Calculated properties

Compound	Space group	Case	Theory	Strain energy [meV per atom]	Mean in-plane normal stress in the tension-positive convention [GPa]
L21 ScCu2In	-	(001) plane strained biaxially by +2%, remaining dimensions unchanged	CHGNet 0.3.0 (machine-learned potential)	6.539	2.886
trigonal AlSiCN	P3m1	(0001) biaxial strain, ε = -2.4%	r²SCAN	22.09	-14.81
10H-ZnS	-	(11-20) biaxial strain, ε = +0.75%	MACE-MPA-0 (machine-learned potential)	0.875	0.927
ZrMoZn4	F-43m	+1% biaxial strain in the (111) plane, other dimensions held	PET-OMat-S (machine-learned potential)	2.874	2.885